First-principles data

Calculations on Ti3V3MoFe (space group R-3) with DFT (PBEsol) yield a calculated energy band gap of 0.00 eV.

With DFT (LDA), we obtain for HfNbS3Te (space group P3m1) (under uniaxial strain of +1.5% in the [1-100] direction) a calculated energy band gap of 0.00 eV.

With WC, we obtain for anatase-type zirconium oxide (space group I41/amd) a calculated energy band gap of 3.90 eV. Experimentally, ZrO2 (phase not stated) has a band gap of 5.83 eV.

With HISS, we obtain for MnFe5In4 (space group P4/mmm) (remark: doubtful: the cell isn't fully relaxed) a calculated energy band gap of 0.00 eV.

Calculations on MgHgZn2TeSe3 (space group Cm) (-3% isotropic strain within the (001) plane) with hybrid DFT (HSE06) yield a calculated energy band gap of 1.70 eV.

With PBEsol+DMFT, we obtain for CrTaN2 (space group Cm) a calculated energy band gap of 0.00 eV.

Calculations on GaAlS3 (space group Cmc21) (-2.25% biaxial strain in the (010) plane) with PBE0 yield a calculated energy band gap of 4.43 eV.

Calculations on carbon dioxide (space group Pnma) with r2SCAN+rVV10 yield a calculated energy band gap of 7.17 eV.

Calculations on Y6AgIn5 (space group Cmmm) with DFT (r2SCAN) yield a calculated energy band gap of 0.00 eV.

With SCAN+rVV10, we obtain for Sr4PBiSe (space group I4mm) a calculated energy band gap of 0.56 eV.

With HLE16, we obtain for Hg3Zn4Te7 (space group R3m) (R3m order with 29% unlike pairs) a calculated energy band gap of 0.62 eV.

With DFT (PBEsol), we obtain for InGa2NAsP (space group Pm) (Pm configuration, 56% heteroatomic pairs) a calculated energy band gap of 0.00 eV.

With SCAN0, we obtain for Mg2Cd3S3Te2 (space group R3m) a calculated energy band gap of 1.86 eV.

Calculations on C14H8ClNO2 (space group P212121) (at 3 GPa) with rVV10 yield a calculated energy band gap of 1.58 eV.

With hybrid DFT (HSE06), we obtain for Cu2CdHfSe4 (space group I-42m) (under uniaxial strain of +0.5% in the [001] direction) a calculated energy band gap of 2.04 eV.

With DFT (PBEsol), we obtain for In4BNP4 (space group R3m) (keeping the Ga4BNP4 lattice) a calculated energy band gap of 0.00 eV.

Calculations on MgVPO6 (space group Cm) with B3PW91 yield a calculated energy band gap of 4.16 eV.

Calculations on orthorhombic barium silicide with hybrid DFT (HSE06) yield a calculated energy band gap of 1.37 eV. Measurements on BaSi2 (Pnma) find a band gap of 1.3 eV (orthorhombic BaSi2 type, 300 K, indirect).

Calculations on Ta2O5 (space group C2/m) with hybrid DFT (HSE06) yield a calculated energy band gap of 4.73 eV. As measured, Ta2O5 (phase not stated) has a band gap of 4.0 eV (n-type).

Calculations on FeSn4 (space group P4/mcc) with HSE03 yield a calculated energy band gap of 0.00 eV.

Calculations on wolfram (space group Im-3m) (-2.25% [111] uniaxial strain, lateral dimensions fixed) with DFT (LDA) yield a calculated energy band gap of 0.00 eV. Measurements on unstrained W (Im-3m) find a band gap of 0 eV (a metal, no gap).

Calculations on CuAgC4N6 (space group Amm2) (biaxially strained by +2% in the (001) plane, cell otherwise fixed) with hybrid DFT (HSE06) yield a calculated energy band gap of 3.71 eV.

With hybrid DFT (HSE06), we obtain for Al3VO7 (space group R3m) (keeping the Ga3VO7 lattice) a calculated energy band gap of 4.83 eV.

Calculations on Mg2CdZnO4 (space group Cmmm) with DFT (LDA) yield a calculated energy band gap of 0.88 eV.